Simulation summary

compound; functional; remark; log10 of the forward rate constant in s⁻¹ at 200 °C, per site at unit coverages; log10 of the forward rate constant in s⁻¹ at 300 °C, per site at unit coverages; log10 of the forward rate constant in s⁻¹ at 400 °C, per site at unit coverages; log10 k_b (s⁻¹ per site, unit coverages) at 300 °C
conversion of adsorbed NH3 and adsorbed fluorine into adsorbed NH2 and adsorbed HF on Mo(110); harmonic transition-state theory on RPBE//rev-vdW-DF2; -; 2.6; 4.3; 5.5; 10.3
the reaction CH3C(CH)C(CH2)CH3* + O* → CH3C(C)C(CH2)CH3* + OH* on Ru(10-15); harmonic transition-state theory on optB88-vdW//rev-vdW-DF2; the same calculation in rev-vdW-DF2 missed its lab check on barriers; 2.6; 4.4; 5.7; 1.1